Calculated properties

Task: estimate the HSE06 hybrid DFT result for MgSn5Se6 (space group C2/m).
Answer: smallest first-neighbour distance of selenium 2.777 Å and longest Se–neighbour distance in the first coordination sphere 3.237 Å

Task: estimate the r2SCAN+D3(BJ) result for VReSe4 (space group Cm, no. 8).
Answer: smallest first-neighbour distance of selenium 2.437 Å and longest Se–neighbour distance in the first coordination sphere 2.590 Å

Task: estimate the HSE06+D3 result for W3Se3S2Te (space group Cm).
Answer: smallest first-neighbour distance of selenium 2.512 Å and longest Se–neighbour distance in the first coordination sphere 2.527 Å

Task: estimate the r2SCAN meta-GGA result for La4SeS3O4 (space group Cm, no. 8).
Answer: smallest first-neighbour distance of selenium 2.233 Å and longest Se–neighbour distance in the first coordination sphere 2.233 Å

Q: What does HSE06 hybrid DFT give for Ge4SeTe3 (space group Cm, no. 8)?
A: The smallest first-neighbour distance of selenium is 2.610 Å and the longest Se–neighbour distance in the first coordination sphere is 2.658 Å.

Task: estimate the r2SCAN+D3(BJ) result for SeOCl2 (space group P21/m).
Answer: smallest first-neighbour distance of selenium 1.610 Å and longest Se–neighbour distance in the first coordination sphere 1.610 Å

Q: What does r2SCAN meta-GGA give for Mg2Cd8S6TeSe3 (space group Pm, no. 6)?
A: The smallest first-neighbour distance of selenium is 2.535 Å and the longest Se–neighbour distance in the first coordination sphere is 2.687 Å.

Q: What does r2SCAN meta-GGA give for Cd3HgSe4 (space group Pm, no. 6)?
A: The smallest first-neighbour distance of selenium is 2.657 Å and the longest Se–neighbour distance in the first coordination sphere is 2.684 Å.